Simulation summary

crystal	space group	functional	remark	result
R-3c Al2O3(01-12) on P42/mnm TiO2(100)	-	r2SCAN+rVV10	-	work of separation W_sep 1.61 J m⁻²; minimum distance across the interface d_min 1.82 Å; interface dipole potential -0.792 eV
cubic Li₃Sb(100)/cubic MgTe₂(100) junction	-	r2SCAN+rVV10 with HSE06 band edges	-	valence-band edge of Li₃Sb above that of MgTe₂ 0.949 eV; conduction-band edge of Li₃Sb above that of MgTe₂ 0.235 eV
diamond-cubic germanium	Fd3̄m	HSE06	-	conduction-band DOS effective mass from HSE06 0.57 m_0; n-type Fermi surface complexity factor Nv*K* from HSE06 9.8; HSE06 electron effective mass along the lightest direction 0.12 m_0; HSE06 conduction-band effective mass in the heavy-mass direction 0.12 m_0; HSE06 minimum direct CB1–CB2 splitting near the CBM 2.18 eV; assured electron Fermi-surface complexity factor Nv*K* at the HSE06 level 1
fluorite ThO₂(110) on a cubic SiGe(110) substrate, lattice match 2	-	r2SCAN+rVV10	-	work of separation W_sep 0.725 J m⁻²; minimum distance across the interface d_min 1.80 Å; interface dipole potential -2.13 eV
O₂Sn₃Sr₇	Cmmm	r2SCAN	-	volume 28 Å³ per atom
cubic GaP(110)/orthorhombic InS(100) junction	-	r2SCAN+rVV10 with HSE06 band edges	-	valence-band edge of GaP above that of InS 1.43 eV; conduction-band edge of GaP above that of InS 1.76 eV
Fm-3m AgCl(100) on Fm-3m MnSe(100)	-	r2SCAN+rVV10	-	work of separation W_sep 0.864 J m⁻²; minimum distance across the interface d_min 2.74 Å; interface dipole potential -0.203 eV
cubic Ge(111)/α-GaGeTe(0001) junction	-	r2SCAN+rVV10 with HSE06 band edges	-	valence-band edge of Ge above that of GaGeTe 0.0917 eV; conduction-band edge of Ge above that of GaGeTe -0.0413 eV
fcc Ag(111) on a cubic GaP(111)B substrate	-	r2SCAN+rVV10	-	minimum distance across the interface d_min 2.58 Å; interface dipole potential -1.25 eV
orthorhombic AlGaN₂(100) [wurtzite (11-20)]/α-Cr₂O₃(011̄2) junction	-	r2SCAN+rVV10 with HSE06 band edges	-	valence-band edge of AlGaN₂ above that of Cr₂O₃ 0.364 eV; conduction-band edge of AlGaN₂ above that of Cr₂O₃ 0.208 eV
trigonal AlPO₄(0001)/cubic C(111) junction	-	r2SCAN+rVV10 with HSE06 band edges	-	valence-band edge of AlPO₄ above that of C -1.81 eV; conduction-band edge of AlPO₄ above that of C 0.723 eV
Si0.3125Ge0.6875/Si0.75Ge0.25 on Si0.75Ge0.25(001)	-	HSE06 + spin-orbit coupling	-	conduction-band edge of Si₀.₇₅Ge₀.₂₅ above that of Si₀.₃₁₂₅Ge₀.₆₈₇₅ -0.201 eV; valence-band edge of Si₀.₃₁₂₅Ge₀.₆₈₇₅ above that of Si₀.₇₅Ge₀.₂₅ 0.450 eV; calculated Eg(Si₀.₃₁₂₅Ge₀.₆₈₇₅) 0.771 eV; calculated Eg(Si₀.₇₅Ge₀.₂₅) 1.02 eV
Hf in Al at 600 K	-	r2SCAN	-	misfit volume ΔV 7.57 Å3
(311) rock-salt protactinium nitride surface	-	r2SCAN	-	surface energy per unit area 2.1 J m⁻²
P63/mmc BN(0001) on R-3m NiBr2(0001)	-	r2SCAN+rVV10	-	work of separation W_sep 0.297 J m⁻²; minimum distance across the interface d_min 3.39 Å; interface dipole potential -0.0875 eV
cubic MgS(100) on a rhombohedral GeTe(112̄0) substrate	-	r2SCAN+rVV10	-	work of separation W_sep 0.331 J m⁻²; minimum distance across the interface d_min 3.21 Å; interface dipole potential -0.0519 eV
orthorhombic BaMgF₄(010)/cubic PbTe(110) junction	-	r2SCAN+rVV10 with HSE06 band edges	-	valence-band edge of BaMgF₄ above that of PbTe -5.16 eV; conduction-band edge of BaMgF₄ above that of PbTe 3.92 eV
B₂OSc₂	R3̄m	r2SCAN	-	K0 192 GPa
hexagonal MgTe(101̄0)/trigonal BaMg₂Bi₂(101̄1) junction	-	r2SCAN+rVV10 with HSE06 band edges	-	valence-band edge of MgTe above that of BaMg₂Bi₂ -1.78 eV
Ge(110)/α-FeSi₂ interface	-	r2SCAN with HSE06 band edges	-	Schottky barrier height for electrons 0.582 eV; Schottky barrier height for holes 0.0708 eV
cubic RbF(100)/trigonal CaCd₂Sb₂(0001) junction	-	r2SCAN+rVV10 with HSE06 band edges	-	valence-band edge of RbF above that of CaCd₂Sb₂ -5.07 eV; conduction-band edge of RbF above that of CaCd₂Sb₂ 2.09 eV
orthorhombic NiSi(001) on a rhombohedral Ni₃S₂(011̄2) substrate	-	r2SCAN+rVV10	-	work of separation W_sep 2.80 J m⁻²; minimum distance across the interface d_min 2.20 Å; interfacial contact potential -0.640 eV
β-Al₀.₂₅In₀.₅Ga₁.₂₅O₃/β-Al₀.₅In₀.₅GaO₃ heterojunction, (2̄01) orientation, at the in-plane lattice constant of β-Al₀.₅In₀.₅GaO₃	-	a dielectric-dependent hybrid + spin-orbit coupling	this method failed a lab check: barrier for holes	valence-band edge of β-Al₀.₂₅In₀.₅Ga₁.₂₅O₃ above that of β-Al₀.₅In₀.₅GaO₃ -0.0346 eV
Fm-3m TiN(100) on I4/mmm TiAl3(001), fit 2	-	r2SCAN+rVV10	-	work of separation W_sep 2.23 J m⁻²; minimum distance across the interface d_min 2.09 Å; interfacial contact potential -1.52 eV